Computed values

formula & space group & method & bulk modulus [GPa] \\
\hline
Cs2LiTiCl6 & P-3m1 & SevenNet-0 (machine-learned potential) & 12 \\